Simulation summary

MnIrSi in P-62m / r²SCAN + spin-orbit coupling / magnetocrystalline anisotropy coefficient: -3.16 MJ/m³ / E_MCA: -0.83 meV per magnetic atom / total spin magnetisation (μ₀M_spin): 1.09 T
RaSr(O2)2 in C2/m / r²SCAN + spin-orbit coupling / spin-splitting energy ΔE (VB): 0.00 meV / k-linear spin-splitting coefficient of the valence band: 0.00 eV Å / spin-splitting energy ΔE (CB): 0.00 meV / coefficient α of the linear-in-k spin splitting in the conduction band: 0.00 eV Å